Simulation summary

* aqueous SiF$_{3}$-CH$_{2}$Si(OH)$_{3}$ + HF$_{2}$⁻ reaction (Si-C bond broken, SiC or SiCO cluster model), 3 further explicit waters, etchant at 1 mol/L, associative path: ωB97M-V/C-PCM//B3LYP-D4 (remark: this method missed its lab check) complexation free energy at 25 °C (reactant complex minus separated reactants) 7.7 kJ/mol, Gibbs free energy of the first transition state (Si-F bond formation and H transfer) relative to the separated reactants at 25 °C 15.1 kJ/mol, ΔG(INT1, adduct) at 25 °C relative to separated reactants -9.0 kJ/mol, free energy of the second transition state (Si–F bond formation and hydrogen transfer) with respect to the isolated reactants at 25 °C 33.6 kJ/mol, Gibbs free energy of the second intermediate (adduct) relative to the separated reactants at 25 °C 21.3 kJ/mol, Gibbs energy of the third transition state relative to the separated reactants (Si-C breaks and 3 H transfers, 25 °C) 100.5 kJ/mol
* the aqueous oxidation of the Si-Si bond of SiF3-SiF3 (a cluster model of silicon) by H2O2, 3 further explicit waters, etchant at 1 mol/L, multistep oxidation: LC-ωPBE-D3(BJ)/SMD//B3LYP-D4 (remark: this method missed its lab check) complexation free energy at 25 °C (reactant complex minus separated reactants) 8.8 kJ/mol, ΔG(INT1, adduct) at 25 °C relative to separated reactants 6.7 kJ/mol, Gibbs free energy of the second intermediate (adduct) relative to the separated reactants at 25 °C -19.2 kJ/mol, ΔG(separated reactants → H-transfer TS3) at 25 °C -9.4 kJ/mol, ΔG(separated reactants → adduct IM3) at 25 °C -15.4 kJ/mol, free energy of the adduct INT4 relative to the isolated reactants at 25 °C -7.4 kJ/mol
* H$_{2}$PO$_{4}$⁻-induced Si–O bond scission in Si(CH$_{3}$)$_{2}$(OH)–OSiH$_{3}$ (low-k OSG cluster model) in aqueous solution, 3 further explicit waters, etchant at 1 mol/L, associative path: LC-ωPBE-D3(BJ)/SMD//B3LYP-D4 (remark: this method missed its lab check) complexation free energy at 25 °C (reactant complex minus separated reactants) 10.5 kJ/mol, ΔG(INT1, adduct) at 25 °C relative to separated reactants 90.5 kJ/mol, ΔG of TS2 vs. separated reactants (H transfer, 25 °C) 95.5 kJ/mol, Gibbs free energy of the second intermediate (adduct) relative to the separated reactants at 25 °C 69.7 kJ/mol, G(TS3, Si-O breaking) − ΣG(isolated reactants) at 25 °C 98.2 kJ/mol, G$_{rel}$ of the product complex (25 °C, reference: infinitely separated reactants) 19.1 kJ/mol
* aqueous oxidation of the Si-H bond of SiH2(CH3)-H (a cluster model of hydrogen-rich SiC or SiCO) by HO2⁻, 3 further explicit waters, etchant at 1 mol/L, multistep oxidation: ωB97M-V/SMD//B3LYP-D4 (remark: this method missed its lab check) complexation free energy at 25 °C (reactant complex minus separated reactants) 19.5 kJ/mol, free energy of the Si–O bond-forming transition state TS1 relative to the isolated reactants at 25 °C 38.4 kJ/mol, relative Gibbs energy of the intermediate adduct (25 °C, separated reactants taken as zero) 30.7 kJ/mol, Gibbs free energy of TS2 (H–O formation, Si–H and O–O cleavage, H transfer) relative to the separated reactants at 25 °C 87.6 kJ/mol, G$_{rel}$ of the product complex (25 °C, reference: infinitely separated reactants) -425.0 kJ/mol
* the aqueous cleavage of the Hf-O bond of HfF3-OHf(OH)3 (a cluster model of HfO2) by H3PO4, 3 further explicit waters, etchant at 1 mol/L, a path on which the metal first binds the new group: PBE0-D3(BJ)/SMD//B3LYP-D4 (remark: this method missed its lab check; includes the metal's uptake of water; the metal may hold too few waters; forms with a further bridge, which can be much lower, were left out) complexation free energy at 25 °C (reactant complex minus separated reactants) -92.9 kJ/mol, free-energy difference at 25 °C (first intermediate, with the bond intact and a non-water entering group attached to the metal, minus separated reactants) -129.4 kJ/mol, ΔG of TS2 vs. separated reactants (H transfer, 25 °C) -115.3 kJ/mol, ΔG of the second intermediate vs. separated reactants (bond intact, new ligand other than H2O on the metal, 25 °C) -137.9 kJ/mol, G(TS3, Hf-O breaking) − ΣG(isolated reactants) at 25 °C -93.9 kJ/mol, G$_{rel}$ of the product complex (25 °C, reference: infinitely separated reactants) -109.9 kJ/mol
* the aqueous cleavage of the Si-O bond of Si(CH3)2(OH)-OSi(OH)3 (a cluster model of a low-k organosilicate) by OH⁻ with N(CH3)4⁺, 3 further explicit waters, etchant at 1 mol/L, its parts already together, associative path: ωB97M-V/C-PCM//B3LYP-D4 (remark: this method missed its lab check) complexation free energy at 25 °C (reactant complex minus separated reactants) -44.1 kJ/mol, Gibbs free energy of the first transition state (Si-O bond formation and H transfer) relative to the separated reactants at 25 °C 31.5 kJ/mol, relative Gibbs energy of the intermediate adduct (25 °C, separated reactants taken as zero) 15.9 kJ/mol, ΔG of TS2 vs. separated reactants (Si–O cleavage, 25 °C) 42.7 kJ/mol, G$_{rel}$ of the product complex (25 °C, reference: infinitely separated reactants) -21.8 kJ/mol
* aqueous cleavage of the Si-N bond of Si(OSiH3)2(NH2)-NHSiH3 (a cluster model of silicon oxynitride) by HO2⁻ (keeping its O-O bond), 3 further explicit waters, etchant at 1 mol/L, associative path: LC-ωPBE-D3(BJ)/SMD//B3LYP-D4 (remark: this method missed its lab check) complexation free energy at 25 °C (reactant complex minus separated reactants) 18.8 kJ/mol, ΔG(INT1, adduct) at 25 °C relative to separated reactants 2.9 kJ/mol, ΔG of TS2 vs. separated reactants (H transfer, 25 °C) 28.1 kJ/mol, Gibbs free energy of the second intermediate (adduct) relative to the separated reactants at 25 °C 28.3 kJ/mol, G(TS3, Si-N breaking) − ΣG(isolated reactants) at 25 °C 44.3 kJ/mol, G$_{rel}$ of the product complex (25 °C, reference: infinitely separated reactants) -9.2 kJ/mol
* the aqueous cleavage of the Si-N bond of Si(NH2)3-NH2 (a cluster model of silicon nitride) by HF2⁻, 1 further explicit water, etchant at 1 mol/L, associative path: ωB97M-V/SMD//B3LYP-D4 (remark: this method missed its lab check; with so few waters the separated reactants lie too high, so the etchant seems too reactive) complexation free energy at 25 °C (reactant complex minus separated reactants) 24.6 kJ/mol, free energy of the Si–F bond-forming transition state TS1 relative to the isolated reactants at 25 °C 56.4 kJ/mol, relative Gibbs energy of the intermediate adduct (25 °C, separated reactants taken as zero) -6.2 kJ/mol, ΔG of TS2 vs. separated reactants (Si–N cleavage, 25 °C) 16.2 kJ/mol, G$_{rel}$ of the product complex (25 °C, reference: infinitely separated reactants) -39.7 kJ/mol